Computed values

| Crystal | Case | Method | Remark | ΔE vs. wurtzite (B4) [meV per formula unit] |
|---|---|---|---|---|
| zinc blende AlN with Ca on 4.17% of the cation sites and Ti on 4.17% of the cation sites | stress-free, one quasi-random Al44Ca2Ti2N48 cell | LDA | not checked against measurements | 65.1 |
| zinc blende Al0.75Sc0.25N with O on 6.25% of the anion sites and compensating vacancies on 2.08% of the cation sites | stress-free, one quasi-random Al35Sc12N45O3 cell | PBEsol | not checked against measurements | 109.1 |
| B3-type AlN with In at 25% cation-site occupancy | fully relaxed, single Al$_{36}$In$_{12}$N$_{48}$ SQS | r2SCAN | not checked against measurements | 35.0 |
| layered hexagonal (held flat) AlN with Sc on 37.5% of the cation sites | stress-free, one quasi-random Al30Sc18N48 cell | r²SCAN+rVV10 | not checked against measurements | 55.7 |
| layered hexagonal (held flat) Al0.67Sc0.33N with B on 2.08% of the cation sites | stress-free, one quasi-random Al31Sc16BN48 cell | r2SCAN | not checked against measurements | 100.5 |
| yttrium-doped Al$_{0.83}$Sc$_{0.17}$N, rocksalt phase, doping level 12.5% of cation sites | fully relaxed, single Al$_{34}$Sc$_{8}$Y$_{6}$N$_{48}$ SQS | PBEsol | the same calculation in r2SCAN+rVV10 missed its lab check | 142.3 |
| GaN:Mg,Ti (25 and 25 cat%, respectively), layered hexagonal structure with the layers fixed flat | fully relaxed, single Ga$_{24}$Mg$_{12}$Ti$_{12}$N$_{48}$ SQS | r2SCAN | not checked against measurements | 156.6 |
| layered hexagonal (held flat) Zn0.67Mg0.33O with Na on 4.17% of the cation sites and compensating vacancies on 2.08% of the O sites | stress-free, one quasi-random Zn30Mg16Na2O47 cell | HSE06 on r²SCAN+rVV10 geometries | not checked against measurements | 50.9 |
| AlN:Ca,Ti (12.5 and 12.5 cat%, respectively), layered hexagonal structure with the layers fixed flat | fully relaxed, single Al$_{36}$Ca$_{6}$Ti$_{6}$N$_{48}$ SQS | HSE06 on r²SCAN+rVV10 geometries | not checked against measurements | 167.0 |
| layered h-Al$_{0.75}$Sc$_{0.25}$N (constrained flat) with 18.8 cat.% Zn and charge-compensating nitrogen vacancies (6.25% of N sites) | fully relaxed, single Al$_{27}$Sc$_{12}$Zn$_{9}$N$_{45}$ SQS | r2SCAN | not checked against measurements | 58.0 |
| layered hexagonal (held flat) Al0.75Sc0.25N with Gd on 4.17% of the cation sites | stress-free, one quasi-random Al34Sc12Gd2N48 cell | HSE06 on r²SCAN+rVV10 geometries | not checked against measurements | 138.5 |
| gallium-doped AlN, rocksalt phase, doping level 83.3% of cation sites | fully relaxed, single Ga$_{40}$Al$_{8}$N$_{48}$ SQS | HSE06 on r²SCAN+rVV10 geometries | the same calculation in r2SCAN+rVV10 missed its lab check | 866.6 |